DFT results

1. Cu<sub>2</sub>PdY<sub>3</sub>Mg<sub>3</sub> in P-62m: PBEsol elastic constant C33 78.92 GPa, elastic constant C44 29.94 GPa, Poisson's ratio (Hill average) 0.372, longitudinal speed of sound in a polycrystal 4.294 km/s, transverse speed of sound in a polycrystal 1.936 km/s, elastic Debye temperature 236.0 K
2. CsS<sub>3</sub> in P-1, (010) face, 9.1-Å-thick slab: rMS-RPBEl (remark: doubtful: it includes the strain energy of another functional's geometry) surface energy 0.0 J/m2
3. Ga<sub>3</sub>AuLa<sub>3</sub>Ge<sub>2</sub> in P-62m, (10-10) face, 6.3-Å-thick slab: r2SCAN mean distance to the nearest neighbour 2.782 Å, distance between the film's outermost nuclei 5.202 Å, shortest distance between two atoms 2.587 Å
4. Ca8PN4 in F-43m, C substituting for N, 25% C: r2SCAN (remark: doubtful: the average over energy may be far from the value at the Fermi level itself, and can even change the other way) density of states within about 0.4 eV of the Fermi level 0.560 states/eV per atom
5. Ba<sub>4</sub>As<sub>2</sub>ClI in P2/m, Br atom occupying a Cl lattice site, 1/4 substitution: PBEsol theoretical widest gap near the Fermi level 0.967 eV, theoretical gap between filled and empty levels 0.967 eV
6. BiPtBaO<sub>6</sub> in P312, neutral H interstitial, 27 atoms/cell: r2SCAN density of states within about 0.4 eV of the Fermi level 0.556 states/eV per atom
7. Cu<sub>4</sub>RhMg<sub>5</sub> in P4/mmm, Ag atom occupying a Mg lattice site (site 2 of 3), 1/20 substitution: r2SCAN+rVV10 substitution energy 0.3 eV
8. Al<sub>4</sub>NiPtRu<sub>2</sub> in P4mm, (110) face, 8.5-Å-thick slab: r2SCAN work function 4.9 eV